Simulation summary

ZnGeN2 [R3m] by DFT (PBEsol) → lowest optical phonon at the zone centre (negative if imaginary) 119.0 cm⁻¹